First-principles data

At the r2SCAN level, a Re dopant on a Hf site (Re_Hf) in monoclinic hafnium dioxide (space group P2₁/c, #14) (net spin 3 μB at charge -2 and 2 μB at charge -3, in a metastable form at charge -3) (remark: one charge is never the lowest (negative U); the spin is unsure; one charge would lose its carrier to a band; the host also self-traps holes; such energies were too low in their lab check) shows a vertical emission energy for radiative capture of a hole by the defect in charge state -3 of 3.73 eV.